Computed values

Formula, Space group, System, Method, Remark, Result
Ti2Mo2Ru, I4/mmm, -, TPSS, -, mean density of states in a window of roughly ±0.2 eV centred on EF 0.495 states/eV per atom
GaBiS4, Cmmm, -, AM05, -, mean density of states in a window of roughly ±0.2 eV centred on EF 0.694 states/eV per atom
dhcp aluminum, #194, (0001) in-plane biaxial strain of +1.5%, MS2, -, mean density of states in a window of roughly ±0.2 eV centred on EF 0.391 states/eV per atom; average vF 13.07 10⁵ m/s; E_strain 3.586 meV/atom; average in-plane stress (tensile positive) 1.827 GPa
BAl3PSb3, #160, -, DFT-LDA, -, mean density of states in a window of roughly ±0.2 eV centred on EF 0.087 states/eV per atom
ZnGeSe, #156, at the lattice parameters of HgGeSe, r2SCAN+rVV10, -, mean density of states in a window of roughly ±0.2 eV centred on EF 0.229 states/eV per atom; average vF 4.961 10⁵ m/s
AuGa, Pnma, -, DFT (r2SCAN), -, mean density of states in a window of roughly ±0.2 eV centred on EF 0.222 states/eV per atom; Hill-averaged shear modulus GH 35.77 GPa; Hill Young's modulus EH 95.96 GPa; Poisson's ratio νH in the Hill approximation 0.342; vL (polycrystal) 3.449 km s⁻¹; shear sound speed (polycrystalline) 1.692 km s⁻¹
Hf2Pb, I4/mcm, -, DFT (PBEsol), doubtful, mean density of states in a window of roughly ±0.2 eV centred on EF 0.359 states/eV per atom
Ba2TiNbO6, P4/mmm, -, DFT (PBEsol), -, mean density of states in a window of roughly ±0.2 eV centred on EF 0.217 states/eV per atom
Nb7Ru, #229, +1.5% strain applied along the [001] axis, hybrid DFT (HSE06), -, mean density of states in a window of roughly ±0.2 eV centred on EF 0.928 states/eV per atom; E_strain 1.934 meV/atom; uniaxial stress σ (positive in tension) 2.866 GPa
ScCuGa2, #63, -, hybrid DFT (HSE06), -, mean density of states in a window of roughly ±0.2 eV centred on EF 0.323 states/eV per atom
HfPd2Se6, #12, at the lattice parameters of PtPd2Se6, r2SCAN+SOC, -, mean density of states in a window of roughly ±0.2 eV centred on EF 0.354 states/eV per atom
Ni2Se, Cmcm, "+2% uniaxial strain along [001], other dimensions held", DFT-LDA, -, mean density of states in a window of roughly ±0.2 eV centred on EF 1.141 states/eV per atom
InSbSTe2, #44, -, DFT (PBEsol), -, mean density of states in a window of roughly ±0.2 eV centred on EF 0.488 states/eV per atom
La5PSb4, #139, "+3.6% biaxial strain parallel to (001), zero out-of-plane strain", DFT (PBEsol), -, mean density of states in a window of roughly ±0.2 eV centred on EF 0.121 states/eV per atom; E_strain 36.91 meV/atom; average in-plane stress (tensile positive) 4.648 GPa
GaB4AsSb4, #8, "-3.6% biaxial strain parallel to (001), zero out-of-plane strain", optB88-vdW, -, mean density of states in a window of roughly ±0.2 eV centred on EF 0.055 states/eV per atom
VMo4Sn, #65, -, rev-vdW-DF2, -, mean density of states in a window of roughly ±0.2 eV centred on EF 1.017 states/eV per atom
TaHfW4, C2/m, -, N12, -, mean density of states in a window of roughly ±0.2 eV centred on EF 0.619 states/eV per atom
Hf2ZrSe3Te3, P3m1, -, r2SCAN+rVV10, -, mean density of states in a window of roughly ±0.2 eV centred on EF 0.166 states/eV per atom
TiGe, P213, -, hybrid DFT (HSE06), -, mean density of states in a window of roughly ±0.2 eV centred on EF 0.600 states/eV per atom
NiAg3, #194, -, vdW-DF2, -, mean density of states in a window of roughly ±0.2 eV centred on EF 0.579 states/eV per atom
Co4Ni, Immm, -2% biaxial strain in the (100) plane, DFT (PBEsol), -, mean density of states in a window of roughly ±0.2 eV centred on EF 1.067 states/eV per atom; near-EF spin polarization -71.52 %; largest local magnetic moment (spin contribution) 1.597 Bohr magnetons; average in-plane stress (tensile positive) -10.16 GPa
Co2ZrSi2, #139, -2% strain applied along the [100] axis, mBEEF, -, mean density of states in a window of roughly ±0.2 eV centred on EF 0.389 states/eV per atom; E_strain 4.921 meV/atom; uniaxial stress σ (positive in tension) -5.888 GPa
Hf4InGa, #65, +1.2% strain applied along the [010] axis, SCAN+rVV10, -, mean density of states in a window of roughly ±0.2 eV centred on EF 0.376 states/eV per atom
HfMoPtS6, #156, -, vdW-DF3-opt2, -, mean density of states in a window of roughly ±0.2 eV centred on EF 0.193 states/eV per atom